formula	symmetry	functional	result
Mn2CrF6	P42/mnm	r2SCAN+U	max. AM spin splitting 0.19 eV; avg. altermagnetic splitting ΔE$_{avg}$ 0.075 eV; energy by which the lowest altermagnetic ordering is favored over its best non-AM competitor 4.1 meV per magnetic atom
V3NF5	Pmn21	r²SCAN	max. AM spin splitting 0.14 eV; avg. altermagnetic splitting ΔE$_{avg}$ 0.035 eV; energy by which the lowest altermagnetic ordering is favored over its best non-AM competitor 1.6 meV per magnetic atom
vanadium difluoride (VF$_2$)	#141	r2SCAN+U	max. AM spin splitting 0.20 eV; avg. altermagnetic splitting ΔE$_{avg}$ 0.047 eV; energy by which the lowest altermagnetic ordering is favored over its best non-AM competitor 0.9 meV per magnetic atom
Cr$_3$O$_2$F$_5$	#15	r2SCAN+U	max. AM spin splitting 0.18 eV; avg. altermagnetic splitting ΔE$_{avg}$ 0.027 eV; energy by which the lowest altermagnetic ordering is favored over its best non-AM competitor 1.3 meV per magnetic atom
Rb$_3$TaMn$_2$As$_4$	#8	r2SCAN+rVV10	max. AM spin splitting 1.07 eV; avg. altermagnetic splitting ΔE$_{avg}$ 0.384 eV; energy by which the lowest altermagnetic ordering is favored over its best non-AM competitor -0.1 meV per magnetic atom
ZnCoMnO$_3$	#9	r2SCAN+U	max. AM spin splitting 0.16 eV; avg. altermagnetic splitting ΔE$_{avg}$ 0.040 eV; energy by which the lowest altermagnetic ordering is favored over its best non-AM competitor 1.1 meV per magnetic atom
potassium trifluorocobaltate(II) (KCoF$_3$)	#140	r²SCAN	max. AM spin splitting 0.05 eV; avg. altermagnetic splitting ΔE$_{avg}$ 0.007 eV; energy by which the lowest altermagnetic ordering is favored over its best non-AM competitor 24.0 meV per magnetic atom
Co(OH)F	Pmn21	r2SCAN+rVV10	max. AM spin splitting 0.20 eV; avg. altermagnetic splitting ΔE$_{avg}$ 0.021 eV; energy by which the lowest altermagnetic ordering is favored over its best non-AM competitor 8.5 meV per magnetic atom
Cs2BeMn2Se4	P42/nnm	r2SCAN+rVV10	max. AM spin splitting 0.47 eV; avg. altermagnetic splitting ΔE$_{avg}$ 0.082 eV; energy by which the lowest altermagnetic ordering is favored over its best non-AM competitor 0.0 meV per magnetic atom
NaNd$_2$OsO$_6$	#14	r²SCAN	max. AM spin splitting 0.07 eV; avg. altermagnetic splitting ΔE$_{avg}$ 0.014 eV; energy by which the lowest altermagnetic ordering is favored over its best non-AM competitor -0.2 meV per magnetic atom
NiSb$_2$O$_4$	#135	r2SCAN+U	max. AM spin splitting 0.23 eV; energy by which the lowest altermagnetic ordering is favored over its best non-AM competitor 2.9 meV per magnetic atom
CsCu$_2$ClF$_5$	#9	r²SCAN	max. AM spin splitting 0.41 eV; avg. altermagnetic splitting ΔE$_{avg}$ 0.114 eV; energy by which the lowest altermagnetic ordering is favored over its best non-AM competitor 1.6 meV per magnetic atom
MnCN2	Fdd2	r²SCAN	max. AM spin splitting 0.50 eV; avg. altermagnetic splitting ΔE$_{avg}$ 0.157 eV; energy by which the lowest altermagnetic ordering is favored over its best non-AM competitor 12.2 meV per magnetic atom
Fe$_2$VO$_5$	#91	r2SCAN+U	max. AM spin splitting 0.46 eV; avg. altermagnetic splitting ΔE$_{avg}$ 0.165 eV; energy by which the lowest altermagnetic ordering is favored over its best non-AM competitor 20.7 meV per magnetic atom
BeMnSe$_2$	#122	r2SCAN+rVV10	max. AM spin splitting 0.20 eV; energy by which the lowest altermagnetic ordering is favored over its best non-AM competitor 23.2 meV per magnetic atom
CoF3	Ibam	r2SCAN+U	max. AM spin splitting 0.30 eV; avg. altermagnetic splitting ΔE$_{avg}$ 0.062 eV; energy by which the lowest altermagnetic ordering is favored over its best non-AM competitor 59.0 meV per magnetic atom
PdF2-type cobaltous fluoride	-	r2SCAN+U	max. AM spin splitting 0.15 eV; avg. altermagnetic splitting ΔE$_{avg}$ 0.026 eV; energy by which the lowest altermagnetic ordering is favored over its best non-AM competitor 0.1 meV per magnetic atom
Fe2GeO4F	C2/c	r2SCAN+U	max. AM spin splitting 0.37 eV; avg. altermagnetic splitting ΔE$_{avg}$ 0.100 eV; energy by which the lowest altermagnetic ordering is favored over its best non-AM competitor 8.0 meV per magnetic atom
AgFeF$_5$	#15	r2SCAN+rVV10	max. AM spin splitting 0.10 eV; avg. altermagnetic splitting ΔE$_{avg}$ 0.015 eV; energy by which the lowest altermagnetic ordering is favored over its best non-AM competitor 13.7 meV per magnetic atom
CsCuVF$_6$	#15	r2SCAN+U	max. AM spin splitting 0.28 eV; avg. altermagnetic splitting ΔE$_{avg}$ 0.037 eV; energy by which the lowest altermagnetic ordering is favored over its best non-AM competitor 4.4 meV per magnetic atom
RbTiCl3	R-3c	r2SCAN+U+rVV10	max. AM spin splitting 0.02 eV; energy by which the lowest altermagnetic ordering is favored over its best non-AM competitor 3.6 meV per magnetic atom
orthorhombic LuFeO3	Pnma	r2SCAN+U	max. AM spin splitting 0.16 eV; avg. altermagnetic splitting ΔE$_{avg}$ 0.024 eV; energy by which the lowest altermagnetic ordering is favored over its best non-AM competitor 63.1 meV per magnetic atom
MnFeF6	C2/c	r2SCAN+U	max. AM spin splitting 0.21 eV; energy by which the lowest altermagnetic ordering is favored over its best non-AM competitor 1.7 meV per magnetic atom
KMo2F7	C2	r²SCAN	max. AM spin splitting 0.04 eV; avg. altermagnetic splitting ΔE$_{avg}$ 0.010 eV; energy by which the lowest altermagnetic ordering is favored over its best non-AM competitor 0.0 meV per magnetic atom